Simulation summary

r2SCAN predicts that Ca2Rh2Tl3 (C2/m, No. 12) has an ε′(633 nm) of -2.2 and a dielectric loss factor ε″ at 633 nm wavelength of 19.
r2SCAN gives Cu5Zn2Ge (I4/mmm, No. 139) a bulk resistivity times mean free path along the axis where the product is largest of 9.29 ×10⁻¹⁶ Ω m².
r2SCAN+rVV10 gives Rb2MgSnS4 (I-4) an average partial charge on rubidium by Bader partitioning of 0.82 e, an average partial charge on magnesium by Bader partitioning of 1.67 e, an average partial charge on tin by Bader partitioning of 1.60 e and an average partial charge on sulfur by Bader partitioning of -1.23 e.
r2SCAN gives V4CrAl3 (Pmmn, No. 59) a shortest V–V bond length of 2.51 Å, a nearest-neighbour V–Al distance of 2.64 Å and a nearest-neighbour V–Cr distance of 2.65 Å.
r2SCAN+rVV10 predicts that SrAuScTe3 (Pnma, No. 62) has a per-atom electron population of the occupied Au(5d) states of 9.8, an occupied Au 5d band centre relative to the VBM of -4.49 eV, a per-atom electron population of the occupied Sc(3d) states of 1.7, an occupied Sc 3d band centre relative to the VBM of -2.67 eV, a per-atom electron population of the occupied Te(5s) states of 1.8 and an occupied Te 5s band centre relative to the VBM of -11.39 eV.
r2SCAN predicts that Y5CoRh4 (P4/mmm) has a reflectivity (450 nm) of 38 %, a reflectivity (550 nm) of 43 %, a reflectivity (633 nm) of 53 % and a reflectivity (650 nm) of 54 %.
r2SCAN predicts that La2Ni4AlP3 (P-4m2, No. 115) has a reflectivity (450 nm) of 42 %, a reflectivity (550 nm) of 45 %, a reflectivity (633 nm) of 41 % and a reflectivity (650 nm) of 41 %.
r2SCAN gives Rh2ZnAl8 (C2/m, No. 12) an average interband ε₂ between 800 and 2500 nm of 39.
r2SCAN+U predicts that FrCr(CO3)2 (R-3, No. 148) has a local magnetic moment on Cr of 2.47 μB.
r2SCAN gives K2Pd3S4 (Fddd, No. 70) a b-axis hole effective mass of 4.9 mₑ, a hole effective mass along the a axis of 6.4 mₑ and a hole effective mass along c of 13 mₑ.
r2SCAN predicts that Y4PtIn12 (Im-3m, No. 229) has an average partial charge on yttrium by Bader partitioning of 1.51 e, an average partial charge on platinum by Bader partitioning of -1.26 e and an average partial charge on indium by Bader partitioning of -0.40 e.
r2SCAN gives Ca4SiP4 (P-43n, No. 218) a bulk modulus of 61 GPa.
r2SCAN+U predicts that ZnMnO2 (Pna21) has a volume per atom of 13 Å³/atom.
r2SCAN predicts that K2Ga2Sb2O7 (P-3m1) has an electron eff. mass (ab plane) of 0.70 mₑ and an electron effective mass along the c axis of 1.2 mₑ.
r2SCAN gives Pd5GeBi (P4/mmm, No. 123) an orbital-resolved DOS at E_F for Pd 4d (eV⁻¹ per Pd atom) of 0.28, an orbital-resolved DOS at E_F for Ge 4s (eV⁻¹ per Ge atom) of 0.11, an orbital-resolved DOS at E_F for Ge 4p (eV⁻¹ per Ge atom) of 0.17, an orbital-resolved DOS at E_F for Bi 6s (eV⁻¹ per Bi atom) of 0.055 and an orbital-resolved DOS at E_F for Bi 6p (eV⁻¹ per Bi atom) of 0.73.
r2SCAN predicts that AgAu9Sn2 (P-1, No. 2) has a volume per atom of 20 Å³/atom.